Computed values

C at the bcc Mo Σ19 (116)[11̄0] symmetric tilt boundary, 1 solute atom per 0.61 nm² / r2SCAN (remark: this method missed its lab check) / solute binding energy at the most stable site relative to an interstitial site in bulk Mo, negative if bound -2.50 eV